Computed values

DFT-r2SCAN predicts that LiAlSi2N4 [Pbca, No. 61] has an incompressibility of 186 GPa. DFT-r2SCAN predicts that Eu3Al2Si3O12 [Ia-3d, No. 230] (remark: the magnetic order is undecided) has a maximum local magnetic moment of 6.63 Bohr magnetons, a spontaneous magnetization of 1.09 T and a FM stabilisation energy against the most favourable competing order of 1 meV per magnetic atom. DFT-HSE06 gives TiTa3S6 [P6322] a calculated VBM–CBM gap of 0.22 eV. DFT-PBEsol gives β-K2SO4-type rubidium molybdate(013) surface a valence band maximum below the vacuum level of 6.24 eV.